gaseous MoCl4(OtBu)⁻, triplet, anion of: (tert-butoxo)tetrachloromolybdenum | ωB97X-D3(BJ) | largest Cl-Mo-O angle 116 degrees
gaseous MoCl5(OMe2)⁺, singlet, cation of: pentachloro(dimethyl ether)molybdenum | ωB97X-D3(BJ) | largest Cl-Mo-O angle 179 degrees
gaseous MoCl3(OtBu)⁺, doublet, cation of: (tert-butoxo)trichloromolybdenum | ωB97X-D3(BJ) | largest Cl-Mo-O angle 118 degrees
gaseous MoCl5(OMe2)⁻, triplet, anion of: pentachloro(dimethyl ether)molybdenum | ωB97X-D3(BJ) | largest Cl-Mo-O angle 178 degrees
gaseous MoCl4(OiPr)⁻, triplet, anion of: tetrachloro(isopropoxo)molybdenum | ωB97X-D3(BJ) | largest Cl-Mo-O angle 118 degrees
gaseous MoCl4(OiPr)⁺, singlet, cation of: tetrachloro(isopropoxo)molybdenum | ωB97X-D3(BJ) (remark: the ion is at best metastable) | largest Cl-Mo-O angle 169 degrees
gaseous MoO2Cl2(OH2)⁺, doublet, cation of: aquadichlorodioxomolybdenum | ωB97X-D3(BJ) | largest Cl-Mo-O angle 147 degrees | smallest O-Mo-O angle 92 degrees | largest O-Mo-O angle 108 degrees
gaseous MoCl5(OH)⁻, doublet, anion of: pentachloro(hydroxo)molybdenum | ωB97X-D3(BJ) | largest Cl-Mo-O angle 161 degrees